Calculated properties

Task: estimate the HISS result for W substituting for Ga, with H added, near the a-Al2O3/a-InGaZnO4 interface (2.4 Å into the a-InGaZnO4 from interface 1) (remark: one site in one model; shallow levels aren't counted).
Answer: stable charge across the gap of amorphous InGaZnO4 4 e

Task: estimate the HSE06 result for missing O atom with H added, near the boundary of amorphous SiO2 on amorphous InGaZnO4 (6.3 Å into the a-InGaZnO4 from interface 2) (remark: one site in one model; shallow levels aren't counted; the passivant doesn't stay bonded at the defect).
Answer: stable charge across the gap of amorphous InGaZnO4 3 e

Q: What does r²SCAN give for missing O atom with F added, near the boundary of amorphous HfO2 on amorphous InGaZnO4 (1.1 Å into the a-HfO2 from interface 1) (remark: one site in one model; shallow levels aren't counted; includes a wider rearrangement of the stack)?
A: The stable charge across the gap of amorphous InGaZnO4 is 1 e.